1. BaCoSe2O8 (R-3), spins up-up-down: B1WC net magnetization 0.08 μ_B/atom
2. PdCrSe4 (P2/m), spins ferromagnetic: r²SCAN+rVV10 net magnetization 0.43 μ_B/atom
3. Co5NiCu (I4mm): AM05 net magnetization 1.22 μ_B/atom
4. vanadium selenide (VSe2) (P-3m1), spins alternating (0001) planes: MS-PBEl (remark: doubtful) net magnetization 0.00 μ_B/atom
5. RbMnS2 (I-4m2), on the lattice of RbMnSe2: HSE06 hybrid DFT net magnetization 1.00 μ_B/atom
6. HfMn2Cu3 (P4/mmm): GGA-PBEsol net magnetization 0.00 μ_B/atom
7. Ba2CoB2O6 (R-3m), +1.2% biaxial strain in the (0001) plane: GGA-PBEsol net magnetization 0.27 μ_B/atom
8. uranium rhodium germanide (URh2Ge2) (I4/mmm), +2.4% uniaxial strain along [100], other dimensions held: GGA-PBEsol net magnetization 0.00 μ_B/atom
9. indium iron tantalum oxide (InFeTa2O8) (Cm): HSE06 hybrid DFT net magnetization 0.42 μ_B/atom
10. iron zinc silicide (Fe5Zn4Si) (P4/mmm): HSE06 hybrid DFT net magnetization 1.26 μ_B/atom
11. NiO (I4/m), on the lattice of SnO: r²SCAN+rVV10 net magnetization 0.98 μ_B/atom
12. Sc-Co-Cu compound Sc4CoCu3 (P4/mmm), -2.4% biaxial strain in the (001) plane: r2SCAN meta-GGA (remark: doubtful) net magnetization 0.06 μ_B/atom